Computed values

compound; space group; functional; E_form [eV atom⁻¹]
SrAcNpN4; I4mm; r²SCAN; -1.26
NaTlCa2I6; R3; r2SCAN+rVV10; -1.51
Sr3Al2; Cmmm; r²SCAN; -0.16
Ti4NiRu; P4/mmm; r²SCAN; -0.41
Sc6Sb3TeSe2; C2/m; r²SCAN; -1.37
LiBaLuO3; Cmcm; r²SCAN; -3.07
Sc2MgPd4Ga; P4/mmm; r²SCAN; -0.85
CsCr(AsO4)2; C2/m; r2SCAN+U; -1.57
LuPd2Si2; I4/mmm; r²SCAN; -0.91
LiBaBiCl6; P312; r2SCAN+rVV10; -1.99
HfZrPt4Zn2; P4/mmm; r²SCAN; -0.96
PtAs; P-3m1; r²SCAN; -0.40
Ta5Zn; P4/mmm; r²SCAN; 0.00
Gd2In; P63/mmc; r²SCAN; -0.48
Li2BaMg2Ge2; R-3m; r²SCAN; -0.51
Sc2RhIrGa4; Amm2; r²SCAN; -0.80